Simulation summary

Q: What does HSE06 hybrid DFT give for zinc-blende BeSe (-1.5% (001) biaxial strain)?
A: The computed band gap Eg is 3.37 eV.
As measured, unstrained BeSe (F-43m) has a band gap of 4.0 eV.